DFT results

Within HISS, SrFe2PAs (I4mm) is found to have an average DOS within approximately ±0.4 eV of the Fermi level of 0.262 states/eV per atom.
Within r²SCAN, Rb2ZnAsH (P21/m) is found to have an electron band mass of 0.40 m₀.
Within r2SCAN+D3(BJ)-ATM, an atomically thin sheet of WMo3ReS10 (Cm) (number of layers: 1) is found to have a cleavage energy E_cl of 0.32 J m⁻².
Within r²SCAN, BaRuSbO6 (P312) is found to have a unit-cell edge length a of 5.277 angstrom and a c-axis length of 5.775 angstrom.
An atomically thin sheet of plumboselite (Pb3SeO5) (2 ML) was studied in HISS, where its EA equals 2.04 eV.
Within r2SCAN+rVV10, a neutral Mo vacancy (site 2 of 2) in VMo2TaS8 (Pmm2) (24-atom cell, from the pure elements) (remark: doubtful: it includes the strain energy of another functional's geometry) is found to have a formation enthalpy of 5.02 eV.
Within vdW-DF, VPt3S4Se4 (Pm) (remark: doubtful: it includes the strain energy of another functional's geometry) is found to have a ΔE_f of -0.39 eV per atom.
The (10-10) surface of Pd2AuCuSn4 (P-3m1) (10.7 Å film) was studied in GGA-PBEsol, where its E_vac − E_F equals 4.31 eV.
Within r2SCAN+rVV10, S substituting for O in Ba2ScAsO6 (Fm-3m) (1 in 24) is found to have an energy of substitution of 4.49 eV.
CrIr5 (Amm2) was studied in GGA-PBEsol, where its frequency of the lowest Γ-point optical mode (negative values denote imaginary frequencies) equals 78.13 cm⁻¹.
Within HSE, a P_Se center (site 1 of 3) in Cu3SbSe4 (Pmn21) (1-in-16 replacement) (remark: doubtful: it includes the strain energy of another functional's geometry) is found to have an energy of substitution of 1.14 eV.
Within r2SCAN+D3(BJ)-ATM, a neutral Au vacancy (next to 3 Ag and 9 Au) in Au5Ag2 (P-1) (28-atom cell, Ag-rich) (remark: doubtful: it includes the strain energy of another functional's geometry) is found to have a formation enthalpy of 0.72 eV.
The (11-20) facet of RuCo2PtAl4 (R-3m) (d_slab = 4.1 Å) was studied in GGA-PBEsol, where its E_vac − E_F equals 4.80 eV.
Within r²SCAN, the (1 1 0) facet of SrMgLaIn (P4mm) (d_slab = 5.6 Å) is found to have an average nearest-neighbour interatomic distance of 3.337 angstrom, a z_max − z_min of the slab's atomic positions of 3.394 angstrom and a shortest interatomic distance of 3.259 angstrom.
Within LDA, TiMo2SiC4 (P3m1) is found to have an average DOS within approximately ±0.4 eV of the Fermi level of 0.308 states/eV per atom.
Within HSE, a Ga_i (q = 0) center in Ga3Al5PAs7 (Pm) (32 atoms/cell) is found to have a calculated largest spacing between adjacent energy levels near the Fermi level of 1.287 eV and a calculated E_LUMO − E_HOMO of 0.000 eV.
Within OFR2, a N_C center in Ti2CO (I41/amd) (1-in-8 replacement) is found to have an average DOS within approximately ±0.4 eV of the Fermi level of 0.396 states/eV per atom.
The (1 0 0) facet of FeNi4Al (C2/m) (d_slab = 11.4 Å) was studied in GGA-PBEsol, where its average DOS within approximately ±0.2 eV of the Fermi level equals 0.919 states/eV per atom, its spin polarization near E_F equals -39.45 % and its largest local spin magnetic moment μ_spin equals 2.585 μ_B.
Within GGA-PBEsol, the (0 1 0) facet of VRuO3 (P-1) (d_slab = 12.7 Å) (remark: doubtful) is found to have an E_vac − E_F of 4.43 eV.
Within HSE, the (1 1 0) facet of HfZr2Cu (P4/mmm) (d_slab = 4.4 Å) is found to have an average DOS within approximately ±0.2 eV of the Fermi level of 0.669 states/eV per atom.
Within TM, the (0 0 1) facet of InSn2 (I4/mmm) (d_slab = 14.7 Å) (remark: doubtful: the cell isn't fully relaxed) is found to have an average DOS within approximately ±0.2 eV of the Fermi level of 0.594 states/eV per atom.
Pb2CdTeSe2 (C2) was studied in HSE, where its unit-cell edge length a equals 4.289 angstrom, its b-axis length equals 6.289 angstrom, its c-axis length equals 12.94 angstrom, its calculated density equals 7.731 g/cc, its average nearest-neighbour interatomic distance equals 2.934 angstrom and its mean interatomic distance between tellurium and its 6 nearest neighbouring atoms equals 3.146 angstrom.
An In_Al center in CaAuAl (P4/nmm) (1-in-8 replacement) was studied in r²SCAN, where its average DOS within approximately ±0.4 eV of the Fermi level equals 0.426 states/eV per atom.
A neutral C-on-N antisite (site 2 of 2) in Nb8CN3 (P-3m1) (48-atom cell, from the pure elements) was studied in PET-MAD-S 1.6 (machine-learned potential), where its formation enthalpy equals 0.85 eV.